DFT results

Crystal; Symmetry; System; Theory; Remark; Result
ordered In0.8Ga0.2P; Imm2, no. 44; -; DFT-PBEsol; -; hole mass (harmonic mean over directions) 0.139 m_e
2H-MoTe2; P63/mmc; +1.2% uniaxial strain along [1-100]; DFT (LDA); -; "hole mass (harmonic mean over directions) 1.442 m_e; energy relative to the unstrained cell 1.300 meV/atom; uniaxial stress, positive in tension 1.491 GPa"
ScTaO4; Cmmm, no. 65; -; DFT-PBEsol; -; hole mass (harmonic mean over directions) 2.154 m_e
corundum-type Ga2O3; -; +3% (0001) biaxial strain; optB88-vdW; -; hole mass (harmonic mean over directions) 1.643 m_e
ordered MoS0.5Se1.5; -; two-dimensional crystal; optB86b-vdW; -; hole mass (harmonic mean over directions) 0.625 m_e
Ba2ZrTiO6; P4/mmm, no. 123; -; vdW-DF-C09; doubtful; hole mass (harmonic mean over directions) 1.265 m_e
AlN; -; at 6 gigapascals; PBE+D3(BJ); -; hole mass (harmonic mean over directions) 0.667 m_e
ZrSi5C6; P3m1, no. 156; -; DFT-PBEsol; -; hole mass (harmonic mean over directions) 0.288 m_e
AgCu7O4; P2/m, no. 10; +1.5% (010) biaxial strain; DFT-PBEsol; doubtful; hole mass (harmonic mean over directions) 0.885 m_e
Li2TaNbO6; P4/m, no. 83; -; LDA (VWN); doubtful; hole mass (harmonic mean over directions) 1.928 m_e
Pb2ZrTiO6; Amm2, no. 38; +2% [100] uniaxial strain, lateral dimensions fixed; vdW-DF-C09; -; hole mass (harmonic mean over directions) 0.558 m_e
NaLiTaNbO6; C2, no. 5; -1% (100) biaxial strain; DFT-PBE; -; "hole mass (harmonic mean over directions) 2.012 m_e; energy relative to the unstrained cell 1.482 meV/atom; mean in-plane stress, positive in tension -1.463 GPa"
LiScSe2; Pna2_1, no. 33; keeping the LiInSe2 lattice; DFT-PBEsol; doubtful; hole mass (harmonic mean over directions) 2.172 m_e
Mn2SiMoO7; Cm; -; DFT-PBEsol; -; "hole mass (harmonic mean over directions) 1.368 m_e; largest spin moment on one atom 3.818 μB"
MoSeTe; P-6m2, no. 187; +1.5% (0001) biaxial strain; PBE+D3(BJ); -; "hole mass (harmonic mean over directions) 0.943 m_e; energy relative to the unstrained cell 5.263 meV/atom; mean in-plane stress, positive in tension 2.688 GPa"
In2Ga2Se3Te; P3m1, no. 156; -; r2SCAN+D3(BJ); doubtful: the gap is so narrow that the bands may be inverted; hole mass (harmonic mean over directions) 0.314 m_e